With PBEsol ΔSCF on HSE06 geometries, we obtain for a Hf atom (bonded to 6 O at 1.99 to 2.24 Å; 2.1 Å from the defect's centre; 1.1 Å into the monoclinic HfO2 from the interface) at an O vacancy (charge +2; 0.6 Å into the amorphous SiO2 from the interface) in a stack of monoclinic HfO₂(001)/amorphous SiO₂ stack (remark: atoms' shifts narrowly missed their lab check; one small model of the interface; the frozen core made Hf's shifts 21% too large in test molecules) a Hf 4f XPS peak shift on the binding-energy scale, measured from the mean position inside the defect-free monoclinic-phase HfO₂ of 1.22 eV, a Hf 4f binding energy shift due to initial-state effects, taking as reference the mean line inside the defect-free monoclinic HfO₂ layer of 1.12 eV and a final-state contribution to the Hf 4f core-level shift relative to the average line inside defect-free monoclinic HfO₂ of 0.10 eV.

Calculations on a Hf atom (bonded to 5 O at 2.05 to 2.27 Å and 1 H at 2.22 Å; bonded to the added H; 2.0 Å into the orthorhombic Hf0.5Zr0.5O2 from the electrode's outer plane that the polarization points towards) at interstitial H (1.4 Å outside the electrode's outer plane that the polarization points towards) in a stack of orthorhombic Hf0.5Zr0.5O2 between W(001) electrodes with PBEsol ΔSCF on r2SCAN geometries (remark: atoms' shifts narrowly missed their lab check; one small model of the interface; without the defect, a final state screened by an electron from the metal, up to 1 eV under the poorly screened one; a final state screened by an electron from the metal, up to 1 eV under the poorly screened one; the frozen core made Hf's shifts 21% too large in test molecules) yield a Hf 4f chemical shift relative to the same atom in the absence of the defect of 0.13 eV, a Hf 4f chemical shift due to initial-state effects, relative to the same atom in the defect-free system of 0.09 eV and a Hf 4f ΔBE, final-state part (with defect minus without, same atom) of 0.04 eV.

With PBEsol ΔSCF on r2SCAN geometries, we obtain for Hf on the La site neighboring Hf on the La site (Hf_La–Hf_La) in hexagonal lanthanum(III) oxide (charge 0, on the O site with 4 La at 2.37 to 2.45 Å, atom: Hf with 5 O at 2.06 to 2.13 Å, part of the defect) (remark: such values missed their lab check, which had only other elements; the frozen core may make Hf's shifts 10 to 20% too large) a Hf 4f core-level binding energy shift relative to substitutional Hf on the La site in charge state +1 of -0.94 eV.

With LAK ΔSCF on r2SCAN geometries, we obtain for a Hf atom (bonded to 4 O at 1.96 to 2.47 Å, 1 Cl at 2.95 Å, 1 Al at 2.99 Å and 1 Ti at 3.24 Å; bonded to the added Cl; 2.6 Å into the monoclinic HfO2(001) from the electrode's outer plane) at Cl on O's site (2.2 Å into the monoclinic HfO2(001) from the electrode's outer plane) in a stack of monoclinic HfO2(001) between Ti3AlC(001) electrodes (remark: atoms' shifts narrowly missed their lab check; one small model of the interface; the stack's own moments are left out; without the defect, a final state screened by an electron from the metal, up to 1 eV under the poorly screened one; a final state screened by an electron from the metal, up to 1 eV under the poorly screened one; the frozen core made Hf's shifts 21% too large in test molecules) a Hf 4f chemical shift relative to the same atom in the absence of the defect of -0.16 eV.

With r2SCAN ΔSCF on HSE06 geometries, we obtain for a Hf atom (bonded to 6 O at 1.98 to 2.17 Å; 4.1 Å from the defect's centre; 3.3 Å into the amorphous Hf0.5Zr0.5O2 from the interface) at interstitial H (charge +2; spin moment 1 μB; 5.0 Å into the amorphous Hf0.5Zr0.5O2 from the interface) in a stack of a-Hf₀.₅Zr₀.₅O₂-coated a-SiO₂ (remark: atoms' shifts narrowly missed their lab check; one small model of the interface; the mean of any spin-split line; the frozen core made Hf's shifts 21% too large in test molecules) a Hf 4f binding energy shift relative to the average inside the defect-free amorphous Hf₀.₅Zr₀.₅O₂ of -0.01 eV.

Calculations on Hf on the Zr site neighboring Mg on the Zr site (Hf_Zr–Mg_Zr) in baddeleyite (zirconium oxide) (charge 0, atom: Hf with 7 O at 2.05 to 2.26 Å, part of the defect) with r2SCAN ΔSCF (remark: such values missed their lab check, which had only other elements; the frozen core may make Hf's shifts 10 to 20% too large) yield a Hf 4f core-level binding energy shift relative to substitutional Hf on the Zr site in charge state 0 of -0.14 eV, an initial-state contribution to the Hf 4f core-level shift relative to substitutional Hf on the Zr site in charge state 0 of -0.15 eV and a Hf 4f XPS shift due to final-state effects (referenced to hafnium substituting for zirconium in the 0 charge state) of 0.01 eV.

With HSE06 ΔSCF on r2SCAN geometries, we obtain for Hf on the Ga site neighboring interstitial O (Hf_Ga–Oᵢ) in monoclinic gallia (charge -1, on the Ga site with 6 O at 1.94 to 2.07 Å, atom: Hf with 7 O at 2.04 to 2.31 Å, part of the defect) (remark: such values missed their lab check, which had only other elements; the frozen core may make Hf's shifts 10 to 20% too large) a Hf 4f core-level binding energy shift relative to substitutional Hf on the Ga site in charge state +1 of -1.58 eV.

With HSE06 ΔSCF on HSE06+D3(BJ) geometries, we obtain for a Hf atom (bonded to 7 O at 2.05 to 2.54 Å and 1 F at 2.08 Å; bonded to the added F; 3.0 Å into the amorphous HfO2 from the interface) at an O dangling bond (backed by two Hf) with F in place of the O (charge 0; 1.4 Å into the amorphous HfO2 from the interface) in a stack of 1L WSe₂ covered by amorphous HfO₂ (remark: atoms' shifts narrowly missed their lab check; one small model of the interface; the frozen core made Hf's shifts 21% too large in test molecules) a Hf 4f binding energy shift relative to the average inside the defect-free amorphous HfO₂ of 0.95 eV.

Calculations on a Hf atom (bonded to 6 O at 1.95 to 2.75 Å; 0.3 Å into the amorphous SiO2 from the SiO2/HfO2 interface nearest the channel's upper face) in a stack of La-doped HfO2/SiO2 on Si(001) with PBEsol ΔSCF on HSE06 geometries (remark: atoms' shifts narrowly missed their lab check; one small model of the interface; a final state kept from drawing electrons into an empty level; the frozen core made Hf's shifts 21% too large in test molecules; includes this model's interface dipole) yield a hafnium 4f binding energy minus its average over the interior of the amorphous HfO₂ layer of 0.41 eV, an initial-state contribution to the Hf 4f core-level shift relative to the mean line inside the amorphous HfO₂ of 0.18 eV and a final-state contribution to the Hf 4f core-level shift relative to the mean line inside the amorphous HfO₂ of 0.23 eV.

With r2SCAN ΔSCF, we obtain for a Hf atom (bonded to 6 O at 1.94 to 2.23 Å; 2.9 Å from the defect's centre; 3.0 Å into the monoclinic HfO2(010) from the electrode's outer plane) at H on O's site (2.0 Å into the monoclinic HfO2(010) from the electrode's outer plane) in a stack of TiN(001)/m-HfO₂(010)/TiN(001) (+7.5 O/nm²) (remark: atoms' shifts narrowly missed their lab check; one small model of the interface; includes a wider rearrangement of the stack; atoms move off their sites; the frozen core made Hf's shifts 21% too large in test molecules) a Hf 4f chemical shift relative to the same atom in the absence of the defect of 0.02 eV.

With HSE06 ΔSCF on r2SCAN geometries, we obtain for S on the O site neighboring W on the Hf site (S_O–W_Hf) in monoclinic hafnium dioxide [P2₁/c] (charge +2, on the O site with 3 Hf at 2.04 to 2.14 Å, atom: Hf with 6 O at 2.03 to 2.26 Å and 1 S at 2.58 Å, 2.6 Å from the defect) (remark: such values missed their lab check, which had only other elements; the frozen core may make Hf's shifts 10 to 20% too large) a binding-energy shift of the Hf 4f photoemission peak from its position in the defect-free material of 0.38 eV.

With r2SCAN ΔSCF on HSE06 geometries, we obtain for a Hf atom (bonded to 7 O at 2.00 to 2.44 Å; 3.0 Å from the defect's centre; 3.1 Å into the amorphous HfO2 from the interface) at an O vacancy (charge +2; 1.1 Å into the amorphous HfO2 from the interface) in a stack of amorphous HfO2 on amorphous InGa3Zn2O8 (remark: atoms' shifts narrowly missed their lab check; one small model of the interface; includes a wider rearrangement of the stack; the frozen core made Hf's shifts 21% too large in test molecules) a Hf 4f chemical shift relative to the same atom in the absence of the defect of 0.51 eV.